Computed values

Compound	Symmetry	System	Method	Result
MgSSeZn	P6_3mc	(10-10) surface, slab thickness = 10.4 Å	DFT (r2SCAN)	surface energy 0.60 J/m2
Mo4Si3V	-	(101) slab, approximately 11 Å thick, indexed in the ordered unit cell, with W on the outermost Mo sites	hybrid DFT (HSE06)	density of states within about 0.2 eV of the Fermi level 0.559 states/eV per atom